First-principles data

Compound; System; Method; Remark; Base-10 logarithm of the limiting high-pressure rate constant k∞ in cm³ molecule⁻¹ s⁻¹ at 100 °C; Base-10 logarithm of the limiting high-pressure rate constant k∞ in cm³ molecule⁻¹ s⁻¹ at 200 °C; Base-10 logarithm of the limiting high-pressure rate constant k∞ in cm³ molecule⁻¹ s⁻¹ at 300 °C; Base-10 logarithm of the limiting high-pressure rate constant k∞ in cm³ molecule⁻¹ s⁻¹ at 400 °C
gas-phase reaction HF + Si(OH)3(Si(OH)3) → SiH(OH)3 + SiF(OH)3; "second reactant: a molecular model of an oxygen vacancy, which is an Si-Si bond; surface modeled: silica"; transition-state theory with Eckart tunneling on PW6B95-D3(BJ)//ωB97X-D3(BJ); not checked against measurements; -27.8; -24.8; -22.9; -21.5